compound, space group, method, result
LaWO5, P1, r²SCAN+rVV10, density 7.54 g/cm³; energy above competing phases 78 meV/atom; cohesive energy 6.62 eV/atom
LiMn2O3, P-1, r²SCAN+U, density 4.71 g/cm³